compound & space group & case & method & remark & result \\
\hline
hexagonal La$_2$O$_3$ & - & vacancy-Sr pair (V$_{O}$–Sr$_{La}$), charge 0, spin 1/2, on the O site with 6 La at a mean 2.73 Å, about Cs symmetry, nucleus: La with 6 O at 2.30 to 2.71 Å, 4.12 Å from the atom with the most spin, mean of 2 alike & r²SCAN on HSE06 geometries & the isotropic part lacks core polarization & ¹³⁹La isotropic hyperfine coupling constant 141 MHz; lanthanum-139 axial hyperfine parameter b (with A∥ = a + 2b) 21.5 MHz \\
Ti2AlC & P63/mmc & Nb on Al's site & r²SCAN & - & QTAIM atomic charge q(Nb) -0.70 e; Nb site moment, m(Nb) 0 Bohr magnetons; relaxation volume -0.5 Å3; minimum Nb-Ti distance 2.76 Å; minimum Nb-Al distance 2.93 Å \\
diamond cubic Si & Fd-3m & Au on Si's site next to interstitial Li, charge -1, spin 1/2, about C1 symmetry, nucleus: Si with 3 Si at 2.32 to 2.36 Å, 1 Au at 2.41 Å and 1 Li at 2.69 Å, 3.81 Å from the atom with the most spin & HSE & rough, as it's sensitive to the k-mesh; the isotropic part lacks core polarization & isotropic hyperfine interaction with the ²⁹Si nucleus -29.2 MHz; axial spin-dipolar term b of the ²⁹Si A-tensor (A∥ = a$_{iso}$ + 2b) -7.52 MHz \\
reaction Al(N(CH3)2)2(dmap)* → Al(N(CH3)2)2* + dmap* on Al/Cu-terminated η2-CuAl(001) (axes b < c < a) & - & dmap: 1-dimethylamino-2-propoxide & RPBE//rev-vdW-DF2 & the barrier may be too low, as DFT didn't follow the whole path & E$_{TS}$ − E$_{IS}$, with the adsorbed reactant as initial state 0.53 eV; transition-state energy relative to the gas-phase reactant -0.38 eV \\
a Si vacancy near the interface of SiO2 on relaxed Si0.75Ge0.25(001) & - & 3.8 Å into the Si0.75Ge0.25 from interface 1, at a site bonded to 1 Ge + 3 Si & r²SCAN & one site in one model; one charge is only metastable; includes a wider rearrangement of the stack; the carrier is trapped on other atoms nearby; its rebonding leaves an atom further out short of a bond; the defect moves or rebonds away from this site; not converged with the cell's size; the same calculation in HSE06 missed its lab check & Fermi level position above the Si$_{0.75}$Ge$_{0.25}$ VBM where the stable charge state changes between -1 and -2 0.86 eV \\
gaseous MoEt & - & name: ethylmolybdenum & binary-encounter-Bethe (BEB) theory on G0W0 levels//ωB97X-D3(BJ) & not checked against measurements & total electron impact ionisation cross-section at 8 eV 0.158 Å²; total electron impact ionisation cross-section at 10 eV 1.34 Å²; total electron impact ionisation cross-section at 12 eV 2.61 Å²; total electron impact ionisation cross-section at 15 eV 4.69 Å²; total electron impact ionisation cross-section at 20 eV 7.78 Å²; total electron impact ionisation cross-section at 30 eV 11.5 Å² \\
InP & #216 & periodically ordered alloy containing 1 Si_P per 8 P lattice sites, F$\bar{4}$3m In$_8$P$_7$Si cell, zero net charge, (111)[11$\bar{2}$] shear deformation with all other strains free to relax & RPBE & - & Cauchy shear stress at 21% shear strain 3.08 GPa; Cauchy shear stress at 24.5% shear strain 3.40 GPa; Cauchy shear stress at 28% shear strain 3.66 GPa; Cauchy shear stress at 31.5% shear strain 3.86 GPa; Cauchy shear stress at 35% shear strain 4.01 GPa; Cauchy shear stress at 38.5% shear strain 4.06 GPa \\
InMe3 adsorbed on bare zinc-blende ZnS(110) & - & coverage 0.82 per nm², intact & r²SCAN+rVV10 & - & d$_{min}$(In_ads-S_surf) 2.78 Å; maximum change in In–C bond length upon adsorption 0.034 Å \\
amorphous InZnO_x (In/Zn = 2/1) & - & In atom (bonded to 6 O; 2.72 Å from the defect) at interstitial H (charge -1; as H on metal; nearest metals Zn at 1.7 Å, In at 1.9 Å, In at 2.7 Å, In at 3.1 Å and In at 3.2 Å) & LAK on r²SCAN geometries & such values missed their lab check, which had only other elements; a learned potential made the glass; usually not the lowest form at this charge & ¹¹⁵In nuclear quadrupole coupling constant (C_Q) -325 MHz \\
GaAs & - & vacancy-O pair (V$_{As}$–O$_{As}$), total spin moment of 0 μB in the 0 charge state and 1 μB in the -1 charge state & HISS & one charge is never the lowest (negative U); the same atoms are lower as another defect; such barriers missed their lab check, and real ones can be far lower & electron capture barrier E$_b$ (classical, CCD, initial charge state q = 0) 0.01 eV; Marcus electron-capture barrier, q = 0 0.01 eV; Marcus barrier height for hole trapping at the defect with charge -1 0.69 eV \\
reaction H2* → 2 H* on Ni-terminated δ-Ni2Si(100) (axes b < a < c) precovered with 2.9 PF3 per nm² & - & simulation cell of 1.05 nm² in the surface plane & r²SCAN+rVV10//rev-vdW-DF2 & not checked against measurements & reaction energy relative to isolated adsorbed species, without coadsorbate interactions 0.00 eV \\
P segregated to the coincidence interface between Cu(111) and N-terminated wurtzite AlN(000$\bar{1}$) & - & Γ = 1/0.72 atoms/nm², 13:9 interface supercell, twisted by 13.9°, AlN lattice strained -2.2% and -2.2% & r²SCAN & this method missed its lab check; an idealized interface, with no sites tried inside the AlN; the cell's two interfaces act on each other across the thin layer; the fracture surfaces are metastable; the conductor would break within itself first; includes a transfer of charge that parted faces wouldn't have & Rice-Wang change in cleavage work per impurity atom (negative when embrittling), impurity left on the AlN side of the cleaved interface -3.02 eV; ΔW$_{sep}$ (solute on the AlN fracture surface) -0.67 J/m2 \\